Calculated properties

[GW (G0W0 from PBE)] lithium oxide (space group No. 225): calculated VBM–CBM gap = 7.24 eV [lab value: band gap = 8.0 eV (single crystal)]
[PBE] Ga₃PAs₂ (space group No. 44): cell volume per atom = 22.7 Å3/atom
[PBEsol] Bi4Sb2Te9, Pb substituting for Sb in a sheet, 1 in 4: substitutional energy = 0.07 eV
[SevenNet-0+D3(BJ) (machine-learned potential)] SiCO4 (space group C2221): GH = 58.20 GPa, VRH Young's modulus = 128.0 GPa
[PBEsol] GaAl₂P₂As (space group No. 44): lattice constant a = 3.914 Å, lattice constant b = 11.73 Å, cell length c = 5.523 Å, mass per unit volume = 3.413 g/cc, average nearest-neighbour interatomic distance = 2.377 Å, minimum atomic pair distance r_min = 2.364 Å
[LDA] B20 MnSi (space group P213), (001) surface, 9.0 Å film: work function = 4.27 eV
[PBEsol] AlBP₂ (space group No. 115): lattice constant a = 3.472 Å, cell length c = 5.222 Å
[r²SCAN] Mg₅ZnS₆ (space group No. 12): lattice constant a = 18.99 Å, lattice constant b = 3.658 Å, cell length c = 6.337 Å
[PBEsol] indium (space group No. 64), (001) surface plane, film thickness 5.1 Å: calculated VBM–CBM gap = 0.00 eV [lab value: bulk In (I4/mmm): band gap = 0 eV (a metal, no gap)]
[HSE06@PBE] layered hexagonal AlN (space group P63/mmc), (0001) surface, 6.3 Å film: calculated VBM–CBM gap = 4.41 eV [lab value: bulk AlN (wurtzite, P63mc): band gap = 6.2 eV (300 K, direct)]
[SevenNet-l3i5 (machine-learned potential)] HfMoCN (space group No. 156), neutral Hf vacancy, 36-atom simulation cell, with respect to the elemental phases: defect formation enthalpy ΔHf = 2.25 eV
[r2SCAN+rVV10] HfZrC₂ (space group No. 166), Cl dopant on a C site, sublattice concentration 1/32 (remark: doubtful): substitutional energy = 0.28 eV
[SevenNet-l3i5 (machine-learned potential)] Co₃Pd (space group No. 44): cell volume per atom = 12.3 Å3/atom
[PBEsol] Co (space group Fm-3m), (111) surface, 10.0 Å film: work function = 5.19 eV [lab value: Co (fcc, Fm-3m): work function = 5 eV]
[MACE-MPA-0 (machine-learned potential)] FeCo₂Ni₃ (space group No. 99): bulk elastic modulus = 195 GPa
[PBE] VPtNi (space group Imm2), (010) surface, 7.3 Å film: surface energy γ = 2.72 J/m²
[LAK] tin carbide (space group No. 186), neutral Sn vacancy (site 2 of 2), 32-atom supercell (remark: doubtful): total magnetic moment per cell = 2 Bohr magnetons
[WC] TiNb₃C₂N₂ (space group No. 187), (11-20) surface plane, film thickness 6.1 Å: work function = 3.64 eV
[optB88-vdW] Y4SbAsS3 (space group P-6m2) (remark: doubtful: differences from other cells or methods may come from unequal k-meshes, smearings or other settings): GH = 33.08 GPa, VRH Young's modulus = 84.90 GPa, C11 = 111.2 GPa, C12 = 54.39 GPa, C13 = 36.23 GPa, C33 = 112.2 GPa
[HSE06@PBE] GeSiO₄ (space group No. 20): calculated direct band gap = 6.318 eV
[r2SCAN+rVV10] YCo₂Ge₂ (space group No. 139), (100) surface plane, film thickness 5.9 Å: work function = 4.24 eV
[LDA] Mo2STe3 (space group P3m1), neutral S interstitial, 24-atom cell: calculated HOMO-LUMO gap = 0.000 eV
[TPSS] YCo₂Ni₂B (space group No. 21) (remark: doubtful: it includes the strain energy of another functional's geometry): alloy formation enthalpy from the P6/mmm parent compounds YNi₄B and YCo₄B = 13.62 meV per atom
[PBEsol] In8PN3As4 (space group R3m): density of states within about 0.4 eV of the Fermi energy = 0.176 states/eV per atom, alloy formation enthalpy from the R3m parent compounds In₂PAs and In₂NAs = 17.38 meV per atom